DFT results

With transition-state theory on optB88-vdW//r²SCAN+rVV10, we obtain for the reaction O-H* + AlMe3 → O-AlMe2* + CH4 (AlMe3 = trimethylaluminium) at a full inhibitor layer of aniline (bound by aniline + OH* → C6H6N* + H2O; 4.5 per nm²), less one molecule per cell, on OH-terminated amorphous Al2O3 (7.2 OH nm⁻²) (in-plane cell area 1.11 nm², pressure of the gas 10 Pa) (remark: not checked against measurements; one patch of a glass that a learned potential made; the slab has a lower form; with estimated vibrations) a log10 of the rate constant of the reaction from the adsorbed state in s⁻¹ (250 °C) of 0.3.
Calculations on the reaction Al(hfac)(CH3)* → Al(CH3)* + hfac* on Al-terminated θ-CuAl2(001) (hfac: hexafluoroacetylacetonate) with harmonic transition-state theory on rev-vdW-DF2 (remark: this method missed its lab check on barriers; the saddle has no imaginary mode on a rigid slab; the barrier may be too low, as DFT didn't follow the whole path) yield a log10 of the forward rate constant in s⁻¹ (200 °C) of -2.8, a log10 of the forward rate constant in s⁻¹ (300 °C) of 0.1 and a log10 of the forward rate constant in s⁻¹ (400 °C) of 2.1.
Calculations on gaseous Ga2(C6H12NO)2(Me)4 in the saturated vapor over solid Ga2(C6H12NO)2(Me)4 (C6H12NO has SMILES CC([O-])=NC(C)(C)C) (molecular crystal, space group P-1, hypothetical packing copied from the Al analogue) with PBE0-D4//rev-vdW-DF2 (remark: the same calculation in rev-vdW-DF2 missed its lab check on differences between like compounds; melting and decomposition are ignored; this method overstates metal-organics' vapor pressures, on average over tenfold; a free molecule has an imaginary mode) yield a mole fraction (at the temperature where the vapor pressure is 1 Torr) of 0.0013.
With PBEsol on rescaled r²SCAN geometries (VASP), we obtain for interstitial O at the extrinsic stacking fault on (111) in Si (Fd-3m) (charge 0) (remark: not checked against measurements) a segregation energy (on the lowest site in or beside the fault, negative if bound) of -0.002 eV.
With PBE0-D3(BJ), we obtain for gaseous TaMe5 a dipole moment of 1.35 D, a HOMO energy of -7.15 eV, a calculated HOMO-LUMO gap of 5.72 eV, a zero-point energy of 458.5 kJ/mol, a standard entropy at 298 K of 448 J/(mol K) and a harmonic wavenumber of the strongest infrared band of 1196 cm-1.
Calculations on Ag at the Σ5 (210)[001] symmetric tilt grain boundary in bcc Mo (substituting for Mo, 1.13 solute atoms per nm²) with r²SCAN + Landauer transport (remark: this method missed its lab check on pure metals' clean boundaries; may not be converged) yield a specific resistance added to the clean boundary's of 0.053 fΩ m², a specific resistance of 0.998 fΩ m², a mean electron reflection probability of 54.7 % and a Landauer conductance per area of 0.5484 ×10¹⁵ S/m².
With ωB97M-V, we obtain for the gas-phase reaction InBr3 + HF → InFBr2 + HBr (remark: not checked against measurements; the saddle lies below the separated products; a lower saddle may have been missed; the barrier from the reactants' complex may be much higher) an activation enthalpy at 298 K (one step, from separated reactants) of 26.6 kJ/mol, a Gibbs energy of activation at 298 K and 1 bar (one step, from separated reactants) of 65 kJ/mol, a Gibbs energy of activation at 500 K and 1 bar (one step, from separated reactants) of 93 kJ/mol, a Gibbs energy of activation at 700 K and 1 bar (one step, from separated reactants) of 120 kJ/mol and an activation entropy at 298 K and 1 bar (one step, from separated reactants) of -130 J/(mol K).
Calculations on gaseous AlH(OH2) (name: aquahydridoaluminium) with ωB97M-V//ωB97X-D3(BJ) (remark: a structure keeps a stray imaginary mode) yield a Al 3s share of the orbital emptied by vertical ionization of 39 %, a Al 3p share of the orbital emptied by vertical ionization of 36 %, a H 1s share of the orbital emptied by vertical ionization of 20 %, a share of the orbital emptied by vertical ionization that lies outside the free atoms' occupied shells of 5 % and a root-mean-square radius of the orbital emptied by vertical ionization of 1.8 Å.
Calculations on W_Si in 4H-SiC (P6_3mc) (1×10²⁰ cm⁻³ defects of charge +2 on quasi-cubic Si sites of the 4H lattice, mean over crystal directions, ignoring scattering by free carriers) with PBEsol (partly with r²SCAN force constants) + T-matrix and Boltzmann transport (remark: the same calculation in r2SCAN missed its lab check on dopants that give free carriers; the defect's scattering is probably a little low; from a small supercell, whose images affect the defect strongly) yield a lattice thermal conductivity at 300 K (free paths limited by boundaries to 20 nm) of 23.6 W/(m K), a lattice thermal conductivity at 300 K (free paths limited by boundaries to 100 nm) of 46.1 W/(m K) and a lattice thermal conductivity at 300 K (free paths limited by boundaries to 1000 nm) of 67.4 W/(m K).
With r²SCAN+rVV10, we obtain for C_S in freestanding 1L WS2 (2H phase, biaxial strain ε = +4%) (remark: a lower bound, as the guest's own compounds aren't counted; not checked against measurements) a formation energy when neutral (W-rich, with C from graphite) of 2.58 eV and a formation energy when neutral (S-rich, with C from graphite) of 3.77 eV.
With DD-PBE0 on HSE06 geometries, we obtain for N_i in beta-Si3N4 (P6_3/m) (charge 0, spin 1/2, about Cs symmetry, nucleus: Si with 4 N at 1.70 to 1.71 Å, 2.81 Å from the atom with the most spin) (remark: the isotropic part lacks core polarization) an isotropic ²⁹Si hyperfine coupling a of 18.3 MHz and an axial ²⁹Si hyperfine coupling b (A∥ = a + 2b) of 0.29 MHz.
Calculations on the aqueous cleavage of the Si-O bond of SiF3-OB(OH)3⁻ (a cluster model of borosilicate glass) by HF with H3O⁺ (1 M pre-complexed etchant, +3 explicit H2O, associative route) with LC-ωPBE-D3(BJ)/SMD//B3LYP-D4 (remark: this method missed its lab check) yield a Gibbs energy of the fourth transition state relative to the separated reactants (H transfer, 25 °C) of -32.7 kJ/mol, a Gibbs energy of the fourth intermediate relative to the separated reactants (adduct, 25 °C) of -34.0 kJ/mol, a Gibbs energy of the fifth transition state relative to the separated reactants (Si-O breaks, 25 °C) of -18.1 kJ/mol and a Gibbs energy of the product complex relative to the separated reactants (25 °C) of -35.1 kJ/mol.
With scalar-relativistic r²SCAN, we obtain for an isolated pair of neutral Kr and Pd atoms (lowest electronic state found, relative to the separate atoms) (remark: not checked against measurements) an interaction energy (1.3 Å apart) of 47.27 eV, an interaction energy (1.4 Å apart) of 30.26 eV, an interaction energy (1.5 Å apart) of 19.23 eV, an interaction energy (1.6 Å apart) of 12.01 eV, an interaction energy (1.8 Å apart) of 4.285 eV and an interaction energy (2 Å apart) of 1.178 eV.
Calculations on dissociative electron attachment to gas-phase W(O)H yielding WO⁻ + H with r²SCAN-D4//ωB97X-D3(BJ) (remark: not checked against measurements) yield a thermochemical threshold energy at 0 K of 1.93 eV.
With LAK on r²SCAN geometries, we obtain for an O atom (bonded to 1 In and 2 Ga; 2.93 Å from the defect) at an O vacancy holding one H (charge -1; as H on metal; the missing O was bonded to 2 In and 1 Ga; nearest metals Ga at 1.6 Å, In at 2.1 Å, In at 2.7 Å, Ga at 3.5 Å and Ga at 3.6 Å) in amorphous InGaZnO4 (cooled at 270 K/ps) (remark: such values missed their lab check; a learned potential made the glass; it may ionize in a larger cell; metals trap two of the electrons, and in HSE06 such forms are almost never as stable as charge +1) a quadrupole coupling C_Q of ¹⁷O of 5.57 MHz.
With rev-vdW-DF2, we obtain for CH2CHCHC adsorbed at the Al-terminated γ-TiAl(110) surface a net Bader charge on the adsorbate of -2.41 e, a work function change on adsorption (one adsorbate per 1.37 nm²) of -0.20 eV and a highest harmonic wavenumber of the adsorbate of 3035 cm-1.
With transition-state theory on RPBE with r²SCAN+rVV10's prefactor, we obtain for a W self-adatom on W(110) with 25 at.% Si in the outermost layer (remark: not checked against measurements; the added element's arrangement is assumed) a rate per path of hopping in the easiest direction (25 °C) of 2.6e-10 s⁻¹, a rate per path of hopping in the easiest direction (100 °C) of 7.3e-06 s⁻¹, a rate per path of hopping in the easiest direction (250 °C) of 0.86 s⁻¹ and a rate per path of hopping in the easiest direction (400 °C) of 550 s⁻¹.
Calculations on pseudomorphic Pt on Ag(100) (1 monolayer) with r²SCAN+rVV10 yield a work function of 5.83 eV, a shortest distance from the first layer to substrate Ag of 2.80 Å, a Bader charge per atom of the first layer of -0.21 e, a magnitude of the top layer's Hirshfeld spin moment per atom of 0.00 μB and a top layer's d-band centre relative to the Fermi level of -1.51 eV.
With r²SCAN, we obtain for the asymmetric 101° grain boundary (-1 -2 0)/(0 2 1) in C49 ZrSi2 an excess volume per area of 0.29 Å, a shortest Si-Si distance of 2.28 Å, a shortest Si-Zr distance of 2.59 Å and a shortest Zr-Zr distance of 3.30 Å.
With a collision-limit estimate on PBE0-D3(BJ), we obtain for the gas-phase reaction MoCl5Br → MoCl5 + Br (remark: not checked against measurements) a log10 of an upper bound on the high-pressure rate constant in s⁻¹ (200 °C) of 9.5, a log10 of an upper bound on the high-pressure rate constant in s⁻¹ (300 °C) of 10.8 and a log10 of an upper bound on the high-pressure rate constant in s⁻¹ (400 °C) of 11.7.
Calculations on a vacuum-separated ZrO2 (001) slab containing 6 cation planes and constructed from the tetragonal structure (space group P42/nmc) (indexing cell: 3.6 × 3.6 × 5.2 Å, in-plane lattice: relaxed, reference area: as cut, surfaces: bare) with HSE06 on r²SCAN+rVV10 geometries (remark: not checked against measurements; the film left that phase as it relaxed, and what it became depends on the search) yield an excess energy per surface area (mean of both faces, relative to the crystal) of 0.847 J/m², an energy relative to the bulk monoclinic (P21/c) phase of 323.0 meV per cation and a magnitude of the difference between its faces' vacuum levels of 0.00 eV.
With rev-vdW-DF2, we obtain for Co(acac)2 adsorbed on Al/Co-terminated CoAl(110) precovered with 4.4 C2H5 per nm² (1.6 nm² cell, acac: acetylacetonate) (remark: this method missed its lab check on clean surfaces) an adsorption energy (negative if bound) of -0.92 eV.
With scalar-relativistic CCSD(T), we obtain for the isolated neutral Ni–Y diatomic system (lowest electronic state found, relative to the separated-atom limit) (remark: not checked against measurements) an interaction energy (0.35 Å apart) of 4791.8 eV, an interaction energy (0.4 Å apart) of 3341.5 eV, an interaction energy (0.45 Å apart) of 2391.5 eV, an interaction energy (0.5 Å apart) of 1741.6 eV, an interaction energy (0.6 Å apart) of 982.7 eV and an interaction energy (0.7 Å apart) of 538.8 eV.
Calculations on amorphous Ga2O3 with an O vacancy (mean over 25 sites with 3 Ga around the O site, Fermi level at the conduction band minimum, against ½O2) with HSE06 (remark: a learned potential made the glass; not checked against measurements) yield a formation energy (charge +2) of 5.14 eV.